Within Stillinger-Weber (force field), CdZn4SeTe4 (space group R3m) ((10-10)-plane biaxial strain: +1.2%) (remark: without LO-TO splitting) is found to have a top zone-centre optical mode of 298 cm⁻¹.

BaSrCdP2 (space group Cmc21) (constrained to the BaSrZnP2 lattice) was studied in DFT-HSE06 (remark: without LO-TO splitting), where its top zone-centre optical mode equals 284 cm⁻¹.

Within DFT-r2SCAN, antiperovskite Sr3SnO (space group Pm-3m) (remark: without LO-TO splitting) is found to have a top zone-centre optical mode of 251 cm⁻¹.

Within DFT-r2SCAN, Ga5Al2P3Sb4 (space group R3m) (at 3 GPa) (remark: without LO-TO splitting) is found to have a top zone-centre optical mode of 458 cm⁻¹.